Calculations on the (110) facet of AlN (P4$_{2}$/mnm, #136) (top layer a half layer of Al$_{2}$N$_{2}$, then AlN) with DFT (r2SCAN) yield a surface energy of 2.51 J m-2. With r²SCAN+rVV10 with HSE06 band edges, we obtain for $\mathrm{Te_{Ge}}$ in Ge$_{3}$TeSe$_{2}$ (P3m1, #156) (1b position, (x, y, z) = (1/3, 2/3, 0.32), growth chemical potentials giving the defect its lowest E$_{form}$) (remark: further charges may be stable) a defect formation enthalpy with the Fermi energy at midgap of 1.36 eV.